Calculated properties

[DFT-r2SCAN] V3Ag intermetallic (space group Cmmm): silver electric field gradient (Vzz) = 4.77 ×10²¹ V/m², EFG asymmetry (Ag) = 0.27
[DFT-r2SCAN] Li3Mg2IrO6 (lithium magnesium iridium oxide) (space group C2/m): average Bader volume of Li = 3.0 Å^3, average Bader volume of Mg = 4.4 Å^3, average Bader volume of Ir = 11.2 Å^3, average Bader volume of O = 13.5 Å^3
[DFT-r2SCAN] IrAu8 intermetallic (space group I4/mmm): σ_abs/V for a small spherical nanoparticle in water at λ = 400–700 nm = 19 μm²/μm³, σ_abs/V for a small spherical nanoparticle in water at λ = 700–1350 nm = 3.5 μm²/μm³
[r²SCAN+U] dititanium trioxide (space group C2/m): electron effective mass at 6° from the c axis = 1.3 m_e, electron effective mass along [010] = 1.8 m_e, effective electron mass at 6° to the a* axis = 2.3 m_e
[DFT-r2SCAN] PtAg5Au4 intermetallic (space group P4/mmm): real permittivity ε′ at 633 nm = -14, optical dielectric constant (imaginary part, 633 nm) = 7.9
[DFT-r2SCAN] Mg6HfS8 (magnesium hafnium sulfide) (space group Fm-3m): density-of-states mass of conduction electrons = 4.5 m_e, effective density of states in the conduction band at 300 K = 2.4e+20 cm^-3, energy offset of the second conduction band from the first = 0.00 eV, effective mass of a hole (m*h) = 1.2 m_e, mdh* = 4.4 m_e, effective density of states for holes at T = 300 K = 2.3e+20 cm^-3
[DFT-r2SCAN] Eu2Zn2P3 (space group C2/m): average Bader volume of Eu = 19.4 Å^3, average Bader volume of Zn = 14.1 Å^3, average Bader volume of P = 26.0 Å^3
[DFT-r2SCAN] Ca3Au2In3 intermetallic (space group P-62m): E_f = -0.7 eV per atom
[DFT-r2SCAN] SrP8N14 (space group Cmcm): Pugh ratio (K/G) = 1.72, longitudinal wave speed cL = 8.53 km s⁻¹, transverse wave speed cT = 4.88 km s⁻¹, mean sound velocity vm = 5.42 km s⁻¹, TD = 710 K, lower limit of lattice thermal conductivity = 2.0 W m-1 K-1
[r²SCAN+U] RaCuAmO2(BO3) (space group P4bm): boron 2p occupation number per atom = 1.0, DOS-weighted average of E − E_VBM over occupied B 2p states = -5.66 eV, oxygen 2p occupation number per atom = 5.0, DOS-weighted average of E − E_VBM over occupied O 2p states = -3.81 eV
[DFT-r2SCAN] Sr6Ca5 (space group Immm): atomic volume = 51 Å³ per atom
[DFT-r2SCAN] MgAu3Zn4 intermetallic (space group Immm): real permittivity ε′ at 633 nm = -22, optical dielectric constant (imaginary part, 633 nm) = 14